rVV10 gives C3Ge2 (R-3m) (at the lattice parameters of Si2C3) a N(E) within ~0.2 eV of EF of 0.151 states/eV per atom.